## Zr4SnSe6Te4 (P3m1)
r²SCAN+rVV10 results
density of states N(E) averaged over approximately EF ± 0.4 eV: 0.189 states/eV per atom

## Co2Sn3 (P-4c2)
DFT (r2SCAN) results
density of states N(E) averaged over approximately EF ± 0.4 eV: 0.491 states/eV per atom

## BaVMnP2 (C2)
DFT (PBEsol) results
density of states N(E) averaged over approximately EF ± 0.4 eV: 0.737 states/eV per atom
spin polarization near EF: -3.02 %
highest spin moment of any atom: 1.861 μB
relative energy vs. I-4m2 ordering: 12.17 meV per atom

## NbZrGe2O8 (P-42m)
DFT (PBEsol) results
density of states N(E) averaged over approximately EF ± 0.4 eV: 0.149 states/eV per atom

## Ti7MnB8 (Cm)
DFT (r2SCAN) results
density of states N(E) averaged over approximately EF ± 0.4 eV: 0.399 states/eV per atom

## NbW3SSe7 (P3m1)
TASK results
density of states N(E) averaged over approximately EF ± 0.4 eV: 0.209 states/eV per atom

## Ca2Ni6Cu3Ag (Imm2), uniaxially strained by -0.75% along [001]
DFT (r2SCAN) results
density of states N(E) averaged over approximately EF ± 0.4 eV: 0.930 states/eV per atom
ΔE vs. the undeformed cell: 0.375 meV per atom
uniaxial stress (tension positive): -1.095 GPa

## Ni5RuAl6 (Cmmm)
DFT (PBEsol) results
density of states N(E) averaged over approximately EF ± 0.4 eV: 0.470 states/eV per atom
G_VRH: 60.53 GPa
Hill-averaged Young's modulus: 163.3 GPa
Poisson's ratio from the Hill-averaged bulk and shear moduli: 0.349
longitudinal acoustic velocity (polycrystalline average): 6.372 km/s
polycrystalline transverse sound velocity: 3.071 km/s

## SmS2 (P2_1/c)
rVV10 results
density of states N(E) averaged over approximately EF ± 0.4 eV: 1.523 states/eV per atom
spin polarization near EF: 90.22 %
highest spin moment of any atom: 5.268 μB

## VNiSi (Pnma)
BLYP results
density of states N(E) averaged over approximately EF ± 0.4 eV: 0.785 states/eV per atom

## Ta5Ga6 (Cmmm), at 10 GPa
WC results
density of states N(E) averaged over approximately EF ± 0.4 eV: 0.415 states/eV per atom

## Sc6AlN7 (I4/mmm)
DFT (PBEsol) results
density of states N(E) averaged over approximately EF ± 0.4 eV: 0.035 states/eV per atom

## Fe2Ni9Sn (P4/mmm)
PBEsol+SOC results
density of states N(E) averaged over approximately EF ± 0.4 eV: 0.831 states/eV per atom
highest spin moment of any atom: 2.842 μB
maximum absolute m_orb over all atomic sites: 0.053 μB

## SrCaNi8Sn4 (I422)
PBEsol+SOC results
density of states N(E) averaged over approximately EF ± 0.4 eV: 0.748 states/eV per atom

## Zr2OsCo (R-3m), -3% biaxial strain in the (110) plane
DFT (r2SCAN) results
remark: not the ground state
density of states N(E) averaged over approximately EF ± 0.4 eV: 0.511 states/eV per atom
highest spin moment of any atom: 1.540 μB
ΔE vs. the undeformed cell: 30.20 meV per atom
mean biaxial stress (tension positive): -9.816 GPa

## Y6PbGe3Si4 (P1), -4.5% biaxial strain in the (001) plane
hybrid DFT (HSE06) results
density of states N(E) averaged over approximately EF ± 0.4 eV: 0.313 states/eV per atom